Computed values

formula	case	theory	remark	reactive adsorption energy from the gas (negative if exothermic) [eV]
H$_2$O$_2$ on unpassivated GaN(10-10)	coverage 1.01 per nm², reacted: split into O2H (on Ga) and H (on N), 1 O-H bond opened	RPBE-D3//r²SCAN+rVV10	not checked against measurements; other products may be lower	-2.54
SiMe3(NMe2) adsorbed on fluorinated rutile SnO2(110), with 4.7 terminal F and 4.7 bridging F per nm²	coverage 0.78 per nm², reacted: its Si on 2 F, rearranged, and in the adsorbate 1 Si-C bond opened and 1 C-N bond formed	rev-vdW-DF2//r²SCAN+rVV10	not checked against measurements; electrons probably enter the slab's conduction band, so it's sensitive to the cell and method; depends on the slab's thickness; other products may be lower	-3.12
SiH$_2$I$_2$ adsorbed on fluorinated anatase TiO$_2$(101), with 5.2 terminal F and 5.2 bridging F per nm²	coverage 0.86 per nm², reacted: split into SiH2FI (with F from the surface, unbound) and I (on Ti), 1 I-Si bond opened	rev-vdW-DF2//r²SCAN+rVV10	not checked against measurements; other products may be lower	-0.61
SiH$_2$Cl$_2$ adsorbed on fluorinated α-Al$_2$O$_3$(0001) with 5.1 terminal F and 5.1 bridging F per nm²	coverage 0.73 per nm², reacted: split into SiH2Cl (on F) and Cl (on Al), 1 Si-Cl bond opened	ωB97M-V//r²SCAN+rVV10	not checked against measurements; other products may be lower	-1.05